DFT results

compound, symmetry, method, remark, formation energy [eV/atom]
PdScAs, F-43m, r2SCAN meta-GGA, -, -1.15
Al6ZnSr2, C2/m, PET-MAD-S 1.6 (machine-learned potential), -, -0.18
Sn2AuCu2, P3m1, HSE06 hybrid DFT, -, 0.00
GeNb2GaSb2, P-4m2, MS2, doubtful: it includes the strain energy of another functional's geometry, -0.45
ScCdAg2, P4mm, TM, -, -0.15
AlGa2InAs4, I-42m, HSE06 hybrid DFT, -, -0.47
Sc2Te, P-3m1, r2SCAN meta-GGA, -, -0.72
CdMg2TeSe2, Cc, DFT (PBEsol), -, -0.88
ZnCd4S4Se, R3m, PET-OMat-S (machine-learned potential), -, -0.66
PbTi10Si, C2/m, HSE06 hybrid DFT, -, -0.15
Ga3Al2N3O3, Pmm2, MACE-MPA-0 (machine-learned potential), -, -1.55
Ru2CaSrGe2, P4mm, r2SCAN meta-GGA, -, -0.56